First-principles data

C12H10Cl2CdN2O4 (P-1) | HSE06+D3 | unit cell dimension a 3.758 Å | b 6.553 Å | unit cell dimension c 14.23 Å | density 2.074 g/cc | mean nearest-neighbor separation 1.269 Å
Ag5Y (C2/m) | DFT-PBEsol (remark: doubtful: it relaxed to a cell whose proportions differ from the given one's by over 8%) | B0 97 GPa
C2H6Zn (P21/c) | DFT (LDA) | minimum optical phonon frequency ω_min at the Γ point (imaginary modes negative) 32.81 cm-1
Ge6HfSe8 (R-3) | rev-vdW-DF2 | average volume per atom 26 Å³ per atom
BaLiSSe2Y (Cmcm) | DFT (r2SCAN) | formation energy per atom -2.2 eV per atom
ClCs2F5NaSb (I4mm) | optB88-vdW | calculated Eg 3.9 eV
Mo2RuTi2 (I4/mmm), [100] axis strained uniaxially by -2.4% | DFT-PBEsol | near-Fermi-level density of states (DOS, window half-width ≈ 0.2 eV) 0.482 states/eV per atom | ΔE vs. the undeformed cell 10.83 meV/atom | longitudinal stress in uniaxial tension (+) or compression (−) -9.447 GPa
Cl2F3ISi (Cmce), pressurized to 0.5 GPa | HSE06+D3(BJ) | average volume per atom 22 Å³ per atom
KOTl (C2/m), -3.6% [010] uniaxial strain, lateral dimensions fixed | WC | electron effective mass 0.37 m₀
AgAl8CoNi4 (P2/m) | MACE-MPA-0 (machine-learned potential) | formation energy per atom -0.5 eV per atom
ordered LaP0.8Sb0.2 (Immm) | PET-OMat-S (machine-learned potential) | average volume per atom 29 Å³ per atom
La3MgN (Pmmm) | DFT-PBEsol | average volume per atom 27 Å³ per atom